Calculated properties

Q: What does hybrid DFT (HSE06) give for YScLi₂Se₄ (P2/m, no. 10)?
A: The calculated E_gap is 2.22 eV.

Task: estimate the DFT (PBEsol) result for InIrFeHf (F4̄3m, no. 216) (+1.2% biaxial strain in the (110) plane) (remark: without LO-TO splitting).
Answer: maximum zone-center phonon frequency (no LO-TO splitting) 215 1/cm